Calculated properties

At the EV93 level, tetragonal YScTe (space group No. 129) shows a N(E) within ~0.4 eV of EF of 0.837 states/eV per atom.

According to DFT (r2SCAN), a Mo atom occupying a vanadium lattice site in AlB2-type vanadium diboride (1 in 8) has a N(E) within ~0.4 eV of EF of 0.368 states/eV per atom.

According to hybrid DFT (HSE06), a Pb atom occupying a Sn lattice site (next to 1 Ge and 3 Sn) in monoclinic Sn5Ge2Si5 (space group No. 6) (1 in 10) has a N(E) within ~0.4 eV of EF of 0.074 states/eV per atom.

According to rev-vdW-DF2, a Zr atom occupying a Hf lattice site in rhombohedral Sc3HfPd4 (space group No. 166) (1 in 4) has a N(E) within ~0.4 eV of EF of 0.801 states/eV per atom.

According to DFT (r2SCAN), a neutral Pt vacancy defect (10-fold site) in trigonal Ca2Pt6Si3 (space group No. 157) (33-atom cell) has a N(E) within ~0.4 eV of EF of 0.371 states/eV per atom.

At the hybrid DFT (HSE06) level, NbVMoSi2 (space group Cmmm) shows a N(E) within ~0.4 eV of EF of 0.453 states/eV per atom and a mixing energy relative to Nb2MoSi2 and V2MoSi2 in the P4/mbm structure of 18.74 meV/atom.

According to DFT-PBEsol, Ge substituting for Ga in In3GaBi4 (space group P-43m) (1 in 4) has a N(E) within ~0.4 eV of EF of 0.518 states/eV per atom.

At the r2SCAN+rVV10 level, a Zn atom occupying a Si lattice site in tetragonal CaCo2SiGe (space group No. 107) (1 in 5) shows a N(E) within ~0.4 eV of EF of 0.471 states/eV per atom.

At the DFT (r2SCAN) level, trigonal Ba3ScZr2O9 (space group No. 164) shows a N(E) within ~0.4 eV of EF of 0.606 states/eV per atom.

According to DFT-PBEsol, a Zn atom occupying an Al lattice site (site 2 of 5) in trigonal In3Al5N6P2 (space group No. 156) (1 in 15) has a N(E) within ~0.4 eV of EF of 0.081 states/eV per atom.

According to HISS, neutral antisite Ge on the Sn sublattice in tetragonal Yb2SnGe2 (space group No. 127) (30-atom cell) (remark: doubtful) has a N(E) within ~0.4 eV of EF of 0.319 states/eV per atom.

At the DFT-PBEsol level, orthorhombic Ti6RuCu5 (space group No. 35) shows a N(E) within ~0.4 eV of EF of 0.780 states/eV per atom, a modulus of rigidity (Hill average) of 63.16 GPa, a Young's modulus (Voigt–Reuss–Hill average) of 166.3 GPa, a Poisson's ratio (Voigt–Reuss–Hill average) of 0.317, a longitudinal wave speed cL in a polycrystal of 5.797 km/s and a polycrystalline shear wave velocity of 3.003 km/s.

According to DFT (LDA), Co substituting for Mn in L12 MnPt3 (space group Pm-3m) (1 in 8) (remark: doubtful) has a N(E) within ~0.4 eV of EF of 0.975 states/eV per atom.

According to rSCAN, neutral antisite Sr on the Sn sublattice (site 3 of 3) in hexagonal SrNb6Sn6 (space group No. 191) (26-atom cell) has a N(E) within ~0.4 eV of EF of 0.536 states/eV per atom.

At the DFT (r2SCAN) level, neutral antisite Y on the La sublattice in tetragonal La6YS8 (space group No. 139) (30-atom cell) shows a N(E) within ~0.4 eV of EF of 0.452 states/eV per atom.

According to hybrid DFT (HSE06), a Cd atom occupying a Sn lattice site (6-fold site) in trigonal Nb10Sn7 (space group No. 162) (1 in 14) has a N(E) within ~0.4 eV of EF of 0.443 states/eV per atom.

According to r2SCAN+rVV10, a neutral Ni vacancy defect (5-fold site) in tetragonal Sr2CuNi3Sb4 (space group No. 115) (30-atom cell) has a N(E) within ~0.4 eV of EF of 0.470 states/eV per atom.

According to DFT (r2SCAN), O substituting for N (site 4 of 7) in HfZr2Ti4N7 (space group R3m) (4.76% O) has a N(E) within ~0.4 eV of EF of 0.372 states/eV per atom.

At the GFN1-xTB (tight binding) level, an As atom occupying a Se lattice site (site 6 of 6) in trigonal TiMo2Se6 (space group No. 156) (1 in 24) (remark: doubtful: it relaxed to a cell whose proportions differ from the given one's by over 8%) shows a N(E) within ~0.4 eV of EF of 0.597 states/eV per atom.

At the hybrid DFT (HSE06) level, a Li atom occupying an Au lattice site (site 2 of 3) in orthorhombic Pd2Au5Zn (space group No. 55) (5% Li) shows a N(E) within ~0.4 eV of EF of 0.213 states/eV per atom.

According to MS2, tetragonal Zr3Fe2Cu (space group No. 123) has a N(E) within ~0.4 eV of EF of 0.606 states/eV per atom.

At the DFT-PBEsol level, P substituting for Si (site 2 of 4) in CSi7 (space group P-4m2) (1 in 28) shows a N(E) within ~0.4 eV of EF of 0.123 states/eV per atom.

According to DFT (r2SCAN), neutral antisite Al on the Co sublattice (site 2 of 2) in hexagonal TaCo6Al (space group No. 187) (24-atom cell) has a N(E) within ~0.4 eV of EF of 0.778 states/eV per atom, a degree of spin polarisation around EF of -53.87 %, a total magnetization of the cell of 17.08 μ_B and a highest spin moment of any atom of 1.460 μ_B.

At the r2SCAN+SOC level, a Sr atom occupying a Ta lattice site in trigonal tantalum disilicide (space group No. 153) (1 in 9) shows a N(E) within ~0.4 eV of EF of 0.262 states/eV per atom.